DFT results

* CrMoSe₂S₂ [P6̄m2, #187]: r²SCAN+rVV10 average phonon frequency 242 cm^-1, Debye characteristic temperature from the first moment of the phonon spectrum 465 K, maximum phonon gap 46 cm^-1, vibrational energy at 0 K 45.1 meV/atom, heat capacity per unit mass at constant volume and 298 K 0.356 J/g·K